Crystal & Symmetry & Case & Functional & Remark & Result \\
\hline
underdense amorphous InGaZnO4 of density 5.24 g/cm³ & - & Ga atom (bonded to 4 O; 3.56 Å from the defect) at an O vacancy holding one H (charge +1; as H on metal; the missing O was bonded to 2 Ga and 1 Zn; nearest metals Ga at 1.8 Å, Ga at 1.9 Å, Zn at 2.6 Å, Zn at 3.0 Å and Zn at 3.2 Å) & HSE06 on r2SCAN geometries & such values missed their lab check; a learned potential made the glass & quadrupole coupling C_Q of ⁷¹Ga 22.3 MHz \\
Ni & Fm-3m & H migration by the interstitial mechanism, ferromagnetic, at the highest saddle for diffusion in three dimensions, H next to 3 Ni & RPBE & rough, from a coarse k-mesh & relaxation volume 3.3 Å³ \\
wurtzite AlN with La on 8.33% of the cation sites, with the dopants filling adjacent basal planes in turn & - & stress-free, Al44La4N48 cell, uniform polarization reversal through the layered hexagonal structure & r2SCAN & the same calculation in r2SCAN+rVV10 missed its lab check; real films switch at far lower fields & intrinsic coercive field from the path's steepest slope (forward) 34.5 MV/cm; intrinsic coercive field from the path's steepest slope (backward) 34.5 MV/cm \\
lone rhenium atom on a free-standing one-layer 1T-PtSe2 membrane with one missing Se atom in the top face & - & - & RPBE on r2SCAN+rVV10 geometries & the same calculation in r2SCAN+rVV10 missed its lab check; a second code binds it more weakly; a lower state that displaces an atom of the sheet isn't counted & binding energy (at its deepest site, against the free atom, positive if bound) 4.04 eV \\
reaction cyclo[CH(Si)CHCHCHCH]* → (Cp)* + Si* on Si-terminated hexagonal MoSi2(10-11) & - & - & RPBE//rev-vdW-DF2 & - & activation barrier from the adsorbed reactant 1.02 eV \\
a-SiO2 (4.1 OH/nm²) & - & MoOCl4 adsorbed on a full inhibitor layer of trimethoxy(propyl)silane (bound by Si(nPr)(OMe)3 + H* → SiC5H13O2* + CH4O; 2.8 per nm²), less one molecule per cell,, 1.45 nm² cell, gas at 10 Pa & transition-state theory on rev-vdW-DF2//r2SCAN+rVV10 & not checked against measurements; one patch of a glass that a learned potential made; the slab has a lower form; with estimated vibrations & log10 of the equilibrium fractional coverage by the intact molecule, ignoring reactions (400 °C) -7.1 \\
gas-phase reaction CH3N(CH3)CHO → CH3N(CH3)CO + H & - & - & rev-vdW-DF2//PBE0-D3(BJ) & not checked against measurements & reaction enthalpy at 298 K 387.6 kJ/mol \\
V-Co compound V3Co & Pm-3n & r2SCAN structure & PBEsol + Boltzmann transport with a constant mean free path & the same calculation in r2SCAN missed its lab check & ordinary weak-field Hall coefficient at 295 K (negative if electron-like) 0.422 ×10⁻¹⁰ m³/C \\
ion-pair production in the gas phase (e + Ta(NH2)5 → Ta(NH2)4⁺ + NH2⁻ + e) & - & - & r2SCAN-D4//ωB97X-D3(BJ) & not checked against measurements & thermochemical threshold energy at 0 K 7.84 eV \\
Hg substituting for Al at the Σ5 (210)[001] symmetric tilt grain boundary in fcc Al & - & one Hg atom per 0.18 nm² of boundary, pulled along its normal at 0 K with the lateral lattice held, 32-site bicrystal 4.0 Å across at its narrowest with boundaries 15 Å apart & r2SCAN & not checked against measurements & change in the ideal tensile strength from the clean boundary's -38.8 % \\
amorphous InGaZnO_x (In/Ga/Zn molar ratio 1/3/2) & - & In atom (with a share of the trapped electrons; neighbours O at 2.27, 2.31, 2.38 and 2.49 Å; nearest metal Ga at 2.88 Å; 3.28 Å from the defect) at an O vacancy holding one H (charge -1; as H on metal; the missing O was bonded to 3 Ga and 1 Zn; nearest metals Ga at 2.0 Å, Ga at 2.2 Å, Ga at 2.4 Å, Zn at 2.4 Å and Ga at 3.0 Å) & r2SCAN & not checked against measurements; a learned potential made the glass; it may ionize in a larger cell; metals trap two of the electrons, and in HSE06 such forms are almost never as stable as charge +1; includes a lasting rearrangement of the glass; without the cell's charged background, about 0.2 eV higher per unit of positive charge; with the core hole its sign may differ & initial-state In 1s binding-energy shift (relative to its element's mean in the defect-free film) 0.21 eV; initial-state In 1s binding-energy shift (relative to the same atom without the defect) 0.24 eV \\
interstitially incorporated H2 molecule in amorphous indium-gallium oxide (In:Ga molar ratio of 1:1) & - & Fermi level at the conduction band minimum, against H2 gas & HSE06 (relaxed in HSE06) & a learned potential made the glass; not checked against measurements & standard deviation over sites beside voids of the formation energy (charge 0, where H2 stays whole) 0.18 eV \\
orthorhombic tritantalum pentanitride & - & O_i, with the pure elements as reservoirs & rev-vdW-DF2 with HSE06 band edges & a lower state may be missing; not checked against measurements & formation energy with Fermi level in mid gap -0.95 eV; most stable charge with Fermi level in mid gap 0.00 e \\
gas-phase reaction SiHMe3 → SiHMe2 + Me & - & - & a collision-limit estimate on r2SCAN-D4//PBE0-D3(BJ) & not checked against measurements & log10 of an upper bound on the high-pressure rate constant in s⁻¹ (200 °C) -19.9; log10 of an upper bound on the high-pressure rate constant in s⁻¹ (300 °C) -13.2; log10 of an upper bound on the high-pressure rate constant in s⁻¹ (400 °C) -8.4 \\
H-covered Si(001)-(2×1) whose reaction site has one P atom directly underneath & - & reaction H(g) + H* → H2(g) (abstraction by a radical) at a surface Si atom, 2.36 nm² cell & RPBE//r2SCAN+rVV10 & not checked against measurements & adsorption energy before reaction (negative if bound) 0.01 eV; reaction energy (from the separated reactants to the separated products) -2.41 eV; reaction energy (from the separated reactants to the adsorbed products, before desorption) -2.34 eV; desorption energy of the gaseous product -0.07 eV \\
beta-Si3N4 & P63/m & C on Si's site next to interstitial H, charge 0, spin 1/2, about Cs symmetry, nucleus: N with 1 C at 1.47 Å and 2 Si at 1.77 to 1.80 Å, 1.47 Å from the atom with the most spin, mean of 2 alike & r2SCAN on HSE06 geometries & this charge is never the stable one; in a test radical the isotropic part was over 25% off the all-electron value & isotropic ¹⁴N hyperfine coupling a 10.9 MHz; axial ¹⁴N hyperfine coupling b (A∥ = a + 2b) 3.11 MHz \\
unsupported 8-cation-layer (011) slab cleaved from ferroelectric o-HfO2 (Pca21) & - & polar axis c, with 1 × (3 O replaced by 2 N) on each face per 37 Å² cell & one-shot HSE06 on r2SCAN+rVV10 orbitals and geometries & not checked against measurements; includes the effect of the field from its faces' net charge & excess energy per surface area (mean of both faces, relative to the crystal and free NH3 and H2O at 0 K) 3.397 J/m²; energy relative to the bulk monoclinic (P21/c) phase and free NH3 and H2O at 0 K 1056.1 meV per cation \\
amorphous InGaZnO_x (In/Ga/Zn molar ratio 5/1/6) & - & In atom (bonded to 5 O at 2.07 to 2.20 Å), defect-free, quenched sample 2 & LAK on r2SCAN geometries & such values missed their lab check, which had only other elements; a learned potential made the glass & quadrupole coupling C_Q of ¹¹⁵In 207 MHz \\
free-standing α-Ga2O3(11-20) slab (corundum, R-3c) with 7 cation layers & - & indexed on a 5.0 × 5.0 × 13.4 Å cell, bare & r2SCAN+rVV10 & not checked against measurements; the k-mesh can miss a band edge & electron affinity (from the bulk band edge, mean of both faces) 4.86 eV \\
gaseous TeH(vinyl) & - & name: hydrido(vinyl)tellurium & r2SCAN-D4//ωB97X-D3(BJ) & not checked against measurements; the ion is at best metastable & adiabatic electron affinity -0.08 eV; anion vertical detachment energy 1.31 eV \\
gaseous VBr2⁻ & - & quintet, anion of: vanadium dibromide & PBE0-D3(BJ)//ωB97X-D3(BJ) & - & electronic energy of the triplet relative to the quintet 0.76 eV \\
single Ir adatom on suspended graphene with a Stone–Wales (55-77) defect & - & where it lands & r2SCAN+rVV10 & this method missed its lab check; the atom heals the defect & distance from the sheet's mid-plane 1.18 Å \\
bare Cu(111) & - & SiH2I2 adsorbed on a full inhibitor layer of aniline (bound by aniline → C6H6N* + ½ H2; 5.4 per nm²), less one molecule per cell,, 1.48 nm² cell & rev-vdW-DF2//r2SCAN+rVV10 & not checked against measurements & molecular adsorption energy (negative if bound) -0.36 eV \\
substitutional Al atom in the top layer of Pd(100) & - & - & rev-vdW-DF2 & this method missed its lab check on pure metals & substitution energy (Al taken from solid Al, Pd returned to solid Pd) -2.51 eV; segregation energy (from the like site 3.9 Å deep, negative if this site is favored) 0.34 eV \\
shorted capacitor of polar (Pca21) Hf0.5Zr0.5O2 (001) on Ti-ended TiN(111) and under W(110) & - & 8 cation planes thick, ordered alloy, rock-salt TiN and bcc W strained to fit the film, abrupt single-domain model, polarization counted from cubic fluorite, polarized toward the top interface, planes counted from the interface that the polarization points away from & r2SCAN+rVV10 & not checked against measurements & mean cation Bader charge in cation plane 7 2.66 e; mean cation Bader charge in cation plane 8 2.27 e \\
Si2N2O on Si(001) & - & Si dangling bond (backed by three Si, a centre of the Pb family) near the interface, 0.8 Å into the Si from interface 1, total charge +1, reaction: among the atoms of Si-H + H in a bond of the channel, a step that breaks Si-H and forms Si-Si and H-H & r2SCAN & one path at one site in one model; a more direct path may be much lower; only H's modes are counted; the same calculation in HSE06 missed its lab check & zero-point correction to the forward barrier (with hydrogen) -0.056 eV; zero-point correction to the forward barrier (with deuterium) -0.040 eV; zero-point correction to the reverse barrier (with hydrogen) -0.053 eV; zero-point correction to the reverse barrier (with deuterium) -0.038 eV; zero-point correction to the reaction energy (with hydrogen) -0.003 eV; zero-point correction to the reaction energy (with deuterium) -0.002 eV \\
HfO2 + 6.25 at.% Sc + 6.25 at.% Ta (cation basis), orthorhombic Pbca, antipolar & - & stress-free, one quasi-random Hf28Sc2Ta2O64 cell & PBEsol & not checked against measurements & energy relative to the polar Pca21 phase -15.2 meV per formula unit \\
an isolated pair of neutral Xe and W atoms & - & lowest electronic state found, relative to the separate atoms & scalar-relativistic PBE0 & not checked against measurements; lacks spin-orbit coupling, which matters here & interaction energy (1.2 Å apart) 141.3 eV; interaction energy (1.3 Å apart) 96.51 eV; interaction energy (1.4 Å apart) 65.90 eV; interaction energy (1.5 Å apart) 44.68 eV; interaction energy (1.6 Å apart) 30.28 eV; interaction energy (1.8 Å apart) 13.95 eV \\
O-deficient, Ba-doped monoclinic HfO2 (P21/c), 3.12% of cation sites holding Ba and 1.56% of O sites empty for charge neutrality & - & clamped to the polar phase's (001) plane at +2% biaxial strain, in its own lowest orientation, one quasi-random Hf31BaO63 cell & PBEsol & not checked against measurements & shortest edge of the pseudocubic cell 5.121 Å; middle edge of the pseudocubic cell 5.129 Å; longest edge of the pseudocubic cell 5.354 Å \\
O-deficient, La-doped monoclinic HfO2 (P21/c), 6.25% of cation sites holding La and 1.56% of O sites empty for charge neutrality & - & clamped to the polar phase's (001) plane at -1% biaxial strain, in its own lowest orientation, one quasi-random Hf30La2O63 cell & PBEsol & not checked against measurements & calculated band gap (counting any defect levels) 3.62 eV \\
Ti cluster of 3 atoms on the Si(111) surface, each top Si site bearing a single CH3 & - & lowest form found, unreacted with the surface & PBEsol & the same calculation in r2SCAN+rVV10 missed its lab check; rests on an intact structure that is metastable against reacting with the surface & energy per atom relative to the bulk metal 3.28 eV; binding energy per atom against free atoms (positive if bound) 2.54 eV \\
the gas-phase reaction Al(CH3CH(CH2)CH3)2(acac) → Al(CH3CH(CH2)CH3)(acac)(CH3) + CH3CHCH2 & - & acac: acetylacetonate & transition-state theory on r2SCAN-D4//PBE0-D3(BJ) with Lindemann falloff & the same calculation in ωB97M-V missed its lab check on main-group rates & log10 of the rate constant in s⁻¹ (300 °C, in 100 Pa of N2) -6.7 \\